We ran r2SCAN meta-GGA on an antimony-for-hafnium substitution (SbHf) in ordered Hf0.5Zr0.5O2 (Pc, #7) (polar orthorhombic phase, Hf and Zr in alternate (001) planes, charge +1, atom: O with 1 Sb at 1.96 Å, 1 Hf at 2.22 Å and 1 Zr at 2.27 Å, 2.0 Å from the defect) and found that its ground-state q_Bader(O) is -1.29 e and its Bader charge difference Δq of O (defective minus pristine crystal) is 0.03 e.
When an inhibitor layer of pyrrole (bound by pyrrole → C4H4N* + ½ H2) on bare TiN(100) surface (1.78 nm² slab cell, inhibitor loading 0.6 molecules/nm²) is calculated with r2SCAN+rVV10, the fraction of the surface shadowed by the molecules' van der Waals spheres is 0.15, the maximum pinhole diameter is 12.4 Å and the average layer height above the surface, taken at the molecules' uppermost atoms is 3.3 Å.